scalar-relativistic r²SCAN predicts that an isolated neutral Be–Ga atom pair (lowest electronic state found) has a HOMO energy at 0.1 Å of -7.09 eV, a HOMO energy at 0.125 Å of -6.95 eV, a HOMO energy at 0.15 Å of -6.74 eV, a HOMO energy at 0.2 Å of -6.44 eV, a HOMO energy at 0.25 Å of -6.35 eV and a HOMO energy at 0.3 Å of -6.34 eV.

scalar-relativistic r²SCAN predicts that an isolated neutral Rb–Zr atom pair (lowest electronic state found) has a HOMO energy at 0.7 Å of -3.96 eV, a HOMO energy at 0.8 Å of -4.11 eV, a HOMO energy at 0.9 Å of -4.21 eV, a HOMO energy at 1 Å of -4.09 eV, a HOMO energy at 1.1 Å of -4.19 eV and a HOMO energy at 1.2 Å of -3.77 eV.

scalar-relativistic r²SCAN gives an isolated pair of neutral Li and I atoms (lowest electronic state found) a HOMO energy at 1.4 Å of -5.45 eV, a HOMO energy at 1.5 Å of -5.77 eV, a HOMO energy at 1.6 Å of -6.04 eV, a HOMO energy at 1.8 Å of -6.33 eV and a HOMO energy at 2 Å of -6.02 eV.

scalar-relativistic r²SCAN gives an isolated pair of neutral H and Al atoms (lowest electronic state found) a HOMO energy at 0.05 Å of -4.92 eV, a HOMO energy at 0.07 Å of -4.88 eV, a HOMO energy at 0.1 Å of -4.79 eV, a HOMO energy at 0.125 Å of -4.72 eV, a HOMO energy at 0.15 Å of -4.68 eV and a HOMO energy at 0.2 Å of -4.63 eV.

scalar-relativistic r²SCAN predicts that an isolated pair of neutral Be and K atoms (lowest electronic state found) has a HOMO energy at 0.7 Å of -2.94 eV, a HOMO energy at 0.8 Å of -4.07 eV, a HOMO energy at 0.9 Å of -3.69 eV, a HOMO energy at 1 Å of -3.57 eV, a HOMO energy at 1.1 Å of -2.76 eV and a HOMO energy at 1.2 Å of -2.84 eV.

scalar-relativistic r²SCAN predicts that an isolated neutral In–Sb atom pair (lowest electronic state found) has a HOMO energy at 2.4 Å of -4.86 eV and a HOMO energy at 2.6 Å of -4.61 eV.

scalar-relativistic r²SCAN gives an isolated neutral O–I atom pair (lowest electronic state found) a HOMO energy at 1.1 Å of -4.49 eV, a HOMO energy at 1.2 Å of -4.61 eV, a HOMO energy at 1.3 Å of -4.80 eV, a HOMO energy at 1.4 Å of -5.02 eV, a HOMO energy at 1.5 Å of -5.25 eV and a HOMO energy at 1.6 Å of -5.48 eV.

scalar-relativistic r²SCAN gives an isolated neutral B–Mg atom pair (lowest electronic state found) a HOMO energy at 1.3 Å of -4.91 eV, a HOMO energy at 1.4 Å of -5.02 eV, a HOMO energy at 1.5 Å of -5.06 eV, a HOMO energy at 1.6 Å of -4.81 eV, a HOMO energy at 1.8 Å of -4.45 eV and a HOMO energy at 2 Å of -4.61 eV.

scalar-relativistic r²SCAN gives an isolated neutral Rh–Re atom pair (lowest electronic state found) a HOMO energy at 1.5 Å of -3.98 eV, a HOMO energy at 1.6 Å of -4.02 eV, a HOMO energy at 1.8 Å of -4.11 eV, a HOMO energy at 2 Å of -3.87 eV and a HOMO energy at 2.2 Å of -4.28 eV.

scalar-relativistic r²SCAN gives an isolated neutral Cr–Kr atom pair (lowest electronic state found) a HOMO energy at 0.25 Å of -3.55 eV, a HOMO energy at 0.3 Å of -4.29 eV, a HOMO energy at 0.35 Å of -3.20 eV, a HOMO energy at 0.4 Å of -3.13 eV, a HOMO energy at 0.45 Å of -3.27 eV and a HOMO energy at 0.5 Å of -3.20 eV.

scalar-relativistic r²SCAN gives an isolated neutral Mg–Sr atom pair (lowest electronic state found) a HOMO energy at 1.1 Å of -2.80 eV, a HOMO energy at 1.2 Å of -2.96 eV, a HOMO energy at 1.3 Å of -2.95 eV, a HOMO energy at 1.4 Å of -3.00 eV, a HOMO energy at 1.5 Å of -3.05 eV and a HOMO energy at 1.6 Å of -3.09 eV.

scalar-relativistic r²SCAN predicts that an isolated neutral He–Se atom pair (lowest electronic state found) has a HOMO energy at 0.07 Å of -9.30 eV, a HOMO energy at 0.1 Å of -9.23 eV, a HOMO energy at 0.125 Å of -9.13 eV, a HOMO energy at 0.15 Å of -9.01 eV, a HOMO energy at 0.2 Å of -8.85 eV and a HOMO energy at 0.25 Å of -8.79 eV.

scalar-relativistic r²SCAN predicts that an isolated neutral W–Pb atom pair (lowest electronic state found) has a HOMO energy at 0.45 Å of -3.50 eV, a HOMO energy at 0.5 Å of -4.57 eV, a HOMO energy at 0.6 Å of -4.76 eV, a HOMO energy at 0.7 Å of -5.40 eV, a HOMO energy at 0.8 Å of -5.22 eV and a HOMO energy at 0.9 Å of -5.07 eV.

scalar-relativistic r²SCAN gives an isolated neutral C–Re atom pair (lowest electronic state found) a HOMO energy at 1.1 Å of -4.61 eV, a HOMO energy at 1.2 Å of -4.95 eV, a HOMO energy at 1.3 Å of -5.25 eV, a HOMO energy at 1.4 Å of -5.50 eV and a HOMO energy at 1.5 Å of -5.68 eV.

scalar-relativistic r²SCAN predicts that an isolated neutral As–Nb atom pair (lowest electronic state found) has a HOMO energy at 0.7 Å of -4.72 eV, a HOMO energy at 0.8 Å of -4.27 eV, a HOMO energy at 0.9 Å of -3.68 eV, a HOMO energy at 1 Å of -3.10 eV, a HOMO energy at 1.1 Å of -3.72 eV and a HOMO energy at 1.2 Å of -3.03 eV.

scalar-relativistic r²SCAN predicts that an isolated neutral H–Li atom pair (lowest electronic state found) has a HOMO energy at 0.05 Å of -5.69 eV, a HOMO energy at 0.07 Å of -5.65 eV, a HOMO energy at 0.1 Å of -5.60 eV, a HOMO energy at 0.125 Å of -5.55 eV, a HOMO energy at 0.15 Å of -5.48 eV and a HOMO energy at 0.2 Å of -5.31 eV.